Simulation summary

Within ωB97X-D3(BJ), the prereaction complex for gas-phase formation of RhH(SH)Cl₃ from RhCl₃ and H₂S by oxidative addition (OA) (spin multiplicity 1) is found to have a sum of Hirshfeld charges on the atoms of the first reactant of -0.40 e. the decomposition of chemisorbed or physisorbed CHCC to surface-bound CCC and H on Co/Si-terminated CoSi₂(110) was studied in RPBE//rev-vdW-DF2, where its activation energy (Ea) relative to the adsorbed reactant state equals 1.53 eV. Within ωB97M-V//ωB97X-D3(BJ), gaseous Mg(SiMe3)2 (name: bis(trimethylsilyl)magnesium) is found to have a Si 3p weight in the hole orbital created by vertical ionization of 61 %, a Si 3s weight in the hole orbital created by vertical ionization of 12 %, a H 1s weight in the hole orbital created by vertical ionization of 10 %, a C 2p weight in the hole orbital created by vertical ionization of 8 %, a hole-orbital weight outside the occupied free-atom shells (vertical ionization) of 7 % and an RMS radius of the orbital vacated by vertical ionization of 2.7 Å. Within PBE0-D3(BJ)/SMD//B3LYP-D4, the H₃PO₄-facilitated reaction of water with SiH₂F-SiH₃ (a silicon cluster model) that breaks the Si–Si bond in aqueous solution (plus 3 explicit H2O, etchant conc. 1 M, proceeding associatively) (remark: this method missed its lab check; the change with temperature is unreliable; the vibrations don't confirm a saddle) is found to have a per-bond log10 TST rate (rate in s⁻¹) for 1 M etchant at T = 80 °C of -3.7 and a per-bond log10 TST rate (rate in s⁻¹) for 1 M etchant at T = 160 °C of -2.3. atomic I coadsorbed with a pre-existing Cl adlayer (9.1 atoms nm⁻²) on Si-terminated NbSi₂(101̄2) (periodic surface cell of 1.53 square nanometres) was studied in r²SCAN+rVV10//rev-vdW-DF2 (remark: the same calculation in rev-vdW-DF2 missed its lab check on clean surfaces; the surface itself rearranges; the layer rearranges into a higher form than its reference, and a lower one may exist; the layer has a lower arrangement that the search missed; the search may have missed a lower arrangement of the layer; may include a further rebuilding of the surface), where its ΔE_ads (negative for stable adsorption) equals -1.65 eV and its ΔE_ads relative to the clean surface (positive = weaker adsorption) equals 1.24 eV. Within ωB97M-V/C-PCM//B3LYP-D4, the aqueous cleavage of the Si-Ge bond of SiH-Ge at a corner of a ten-atom cage cut from silicon and capped with H, as on a (111) face, with Si elsewhere (a cluster model of SiGe) by F⁻ (plus 3 explicit H2O, etchant conc. 1 M, proceeding associatively on a path other than the lowest found) (remark: this method missed its lab check; rough, as a constrained structure stands in for a saddle; ωB97M-V's barriers for Ge and SiGe are far above those from measured etch rates) is found to have an overall free-energy barrier ΔG‡ (25 °C, largest climb from the reactants or any earlier minimum) of 85.2 kJ/mol. Within DD-r²SCAN, a lanthanum-on-hafnium substitution next to a lanthanum-on-hafnium substitution (LaHf–LaHf) in ferroelectric orthorhombic HfO₂ (minimum-energy configuration at every charge state) (remark: the pair may not be bound; not checked against measurements) is found to have a V_rel (q = -2, EF = VBM) of 29.8 Å3, a relaxation volume for q = -2, EF at the CBM of 26.2 Å3, a sensitivity of the defect formation energy to biaxial tensile strain in the (001) plane, charge state -2, electron chemical potential at the VBM of -560 meV/% and a first derivative of the defect formation energy with respect to tensile strain, [100] uniaxial stress, q = -2, Fermi level pinned at the top of the valence band of -130 meV/%. A bismuth-on-lanthanum substitution (BiLa) in hexagonal La₂O₃ (P3̄m1, No. 164) (spin magnetic moments of 1 and 0 μB in charge states +1 and 0, respectively) was studied in HISS (remark: one charge is never the lowest (negative U); such barriers missed their lab check, and real ones can be far lower), where its Eb,n (classical, CC diagram, q = +1 before capture) equals 2.46 eV. One impact of a neutral 25 eV Ar atom on amorphous SiO₂ with 2.1 OSiMe3/nm² and 2.1 OH/nm² (normal incidence at 0 K, aimed 0.1 Å off the highest Si, the path missing an H 1.8 Å above the top by 1.55 Å and a second H 1.9 Å above the top by 1.67 Å) was studied in r²SCAN molecular dynamics (remark: the total energy wasn't well conserved; one trajectory, not a mean; a learned potential made the glass), where its kinetic energy of the retained atoms at the end of the 400 fs run equals 5.74 eV, its final ΔE_pot (t = 400 fs) equals 10.67 eV and its energy dissipated by the damping representing the surrounding solid by the end of the 400 fs run equals 6.65 eV. Rh on Sc's site in cubic Sc2O3 (Ia-3) (on the 8a site with 6 O neighbours at a mean 2.12 Å) was studied in DD-RSH-CAM (remark: less sure for a partly filled d or f shell; the carriers may be the host's own; a charge may not be stable; the host's gap may be too wide), where its (+4/+2) defect level above the top of the valence band equals 0.74 eV and its (+4/+2) defect level below the bottom of the conduction band equals 6.53 eV. A free-standing 0.57 nm thick (110) film of CuAl2 (I4/mcm) (5 atomic layers, both faces Al-terminated and cut 1.35 Å above the next Al layer, 300 K, current along [001]) was studied in r2SCAN (remark: not checked against measurements), where its conductivity normalised by its bulk value at the same constant τ equals 0.425. Within DD-PBE0 on HSE06 geometries, a tungsten-on-aluminum substitution (WAl) in wurtzite AlN (P6₃mc, No. 186) (charge state +1, S = 1, approximately C_3v symmetry) is found to have a N↑ − N↓ summed over all Al atoms of 0.15 electrons, a N↑ − N↓ summed over all N atoms of 0.40 electrons and a N↑ − N↓ summed over all W atoms of 1.45 electrons.